Within r2SCAN, a Ga atom (bonded to 4 O; 3.79 Å from the defect) at an O vacancy (charge 0; the missing O was bonded to 3 Ga; nearest metals Ga at 1.5 Å, Ga at 1.9 Å, Ga at 2.2 Å, Ga at 3.1 Å and Zn at 3.4 Å) in Ga-Zn-O in the amorphous phase (Ga:Zn at. ratio 2:1) (remark: not checked against measurements; a learned potential made the glass; includes a lasting rearrangement of the glass; with the core hole its sign may differ) is found to have an initial-state Ga 1s binding energy relative to the average for gallium in the defect-free film of 0.35 eV and a ΔE_B(Ga 1s, initial state) with respect to the same site in the defect-free cell of -0.26 eV.